Computed values

[DFT (r2SCAN)] selenium diffusion along the Σ5 (310)[001] symmetric tilt grain boundary in fcc silver (remark: this method missed its lab check; may depend on the cell's width): migration barrier of the Se interstitial or interstitialcy (along [001]) = 0.35 eV